Calculations on the (100) surface of Sr2YInS5 (space group Cmc21) (ending in Sr2YInS5 over Sr2YInS5, from the bulk band edges) with DFT-r2SCAN yield an electron affinity χ of 3.0 eV.
Calculations on Be on Ga's site next to Mg on Ga's site in wurtzite GaN (space group P63mc) with DFT-HSE06 (remark: the host may rearrange around Be_Ga–Mg_Ga(+1)) yield a transition level ε(−1/+1) measured from the VBM of 0.38 eV and a transition level ε(−1/+1) measured down from the CBM of 2.82 eV.